Computed values

tetragonal KNaEuNbO5 (P4/nmm) / DFT (r2SCAN) / potassium 3p occupation number per atom 6.0 / normalized first moment of the occupied K 3p projected density of states about the VBM -12.93 eV / europium 5d occupation number per atom 1.1 / normalized first moment of the occupied Eu 5d projected density of states about the VBM -2.91 eV / europium 4f occupation number per atom 6.2 / normalized first moment of the occupied Eu 4f projected density of states about the VBM -0.74 eV
LaNi2Si2 (P4/nmm) / DFT (r2SCAN) / lanthanum 5d occupation number per atom 2.4 / barycentre of the filled part of the La 5d band referenced to the Fermi energy -2.89 eV / lanthanum 4f occupation number per atom 0.2 / barycentre of the filled part of the La 4f band referenced to the Fermi energy -1.99 eV / nickel 3d occupation number per atom 8.8 / barycentre of the filled part of the Ni 3d band referenced to the Fermi energy -2.20 eV
rhombohedral Ba3FeO4 (R-3c) / r²SCAN+U / barium 5p occupation number per atom 5.9 / normalized first moment of the occupied Ba 5p projected density of states about the VBM -11.45 eV / iron 3d occupation number per atom 6.2 / normalized first moment of the occupied Fe 3d projected density of states about the VBM -3.33 eV / oxygen 2p occupation number per atom 5.3 / normalized first moment of the occupied O 2p projected density of states about the VBM -1.83 eV
rhombohedral SnAs2Se4 (R-3m) / r²SCAN+rVV10 / selenium 4p occupation number per atom 4.3 / normalized first moment of the occupied Se 4p projected density of states about the VBM -3.17 eV